DFT results

We ran MACE-MPA-0 (machine-learned potential) on Zr₂IrAuSn₂ in R3m and found that its shear modulus (VRH average) is 48.03 GPa, its polycrystalline Young's modulus (Hill) is 126.2 GPa, its elastic modulus C11 is 181.9 GPa, its elastic modulus C12 is 81.98 GPa, its elastic modulus C13 is 75.17 GPa and its elastic modulus C33 is 185.3 GPa.
When substitutional Ag on the Cd site in CdP₂ in I4₁22 (Ag doping level: 12.5%) is calculated with DFT-r2SCAN, the a is 7.726 Å, the lattice parameter c is 4.468 Å, the average distance from the dopant site to its 4 nearest neighbors is 2.563 Å and the ΔV_atom/V_atom is -0.879 %.
We ran DFT-PBEsol on Al₄PN₃ in P-43m and found that its longitudinal wave speed cL in a polycrystal is 9.452 km/s, its S-wave velocity of the polycrystalline material is 5.279 km/s and its ΘD (elastic) is 751.4 K.
We ran SevenNet-0 (machine-learned potential) on a neutral Pb vacancy defect in tetragonal PbTiO₃ (40-atom supercell at +2% equibiaxial strain parallel to (001), pure elements as reservoirs) (remark: doubtful: it relaxed to a cell whose proportions differ from the given one's by over 8%) and found that its formation energy E_f is 3.5 eV.
When CuAl2-type FeGe₂ is calculated with DFT-PBEsol (remark: not the ground state), the cell volume per atom is 14 Å3/atom.
We ran DFT-HSE06 on a neutral Ti-on-Bi antisite (site 2 of 2) in MgBi2TiO6 in R3 (30-atom cell) and found that its computed maximum gap around the Fermi energy is 2.211 eV, its computed occupied-unoccupied gap is 1.008 eV, its net spin magnetic moment per cell is 1 Bohr magnetons and its largest atomic spin magnetic moment is 0.627 Bohr magnetons.
When Ga₂SeS in R3m is calculated with DFT (LDA), the ΔEf is -0.7 eV atom⁻¹.
When LuTaO₄ (001) in P2/c (slab thickness = 7.9 Å) is calculated with PBE+rVV10L, the EA is 3.2 eV.
When a neutral Li vacancy defect in Li₂HfF₆ in P-31m (27-atom supercell) is calculated with DFT-PBE, the net spin magnetic moment per cell is 1 Bohr magnetons and the largest atomic spin magnetic moment is 0.080 Bohr magnetons.
When CoAuAs₂S₂ in P2₁ is calculated with MACE-MPA-0 (machine-learned potential), the shear modulus (VRH average) is 64.76 GPa and the polycrystalline Young's modulus (Hill) is 162.6 GPa.
We ran PET-OMat-S (machine-learned potential) on Sb substituting for Nb in TaNbS2Se2 in P-6m2 (1 in 4) (remark: doubtful: it includes the strain energy of another functional's geometry) and found that its ΔE_sub is 4.1 eV.
When neutral antisite Te on the Bi sublattice in a sheet of BiSbTe₃ (20-atom supercell) is calculated with LAK (remark: doubtful), the vacuum work function is 4.6 eV.
We ran rev-vdW-DF2 on Fe substituting for Ni in H2NiO2 in P-3m1 (1 in 9) and found that its net spin magnetic moment per cell is 20 Bohr magnetons and its largest atomic spin magnetic moment is 3.678 Bohr magnetons.
We ran DFT-r2SCAN on F substituting for O (site 2 of 3) in MoO3-II in P21/m (1 in 24) (remark: doubtful: it includes the strain energy of another functional's geometry) and found that its ΔE_sub is -0.6 eV.
When ScGaN₂ in P3m1 is calculated with MACE-MPA-0+D3(BJ) (machine-learned potential), the cell volume per atom is 13 Å3/atom.
We ran DFT-PBEsol on a neutral W vacancy defect in WMoCSi in P3m1 (36-atom supercell) and found that its density of states within about 0.4 eV of the Fermi energy is 0.555 states/eV per atom.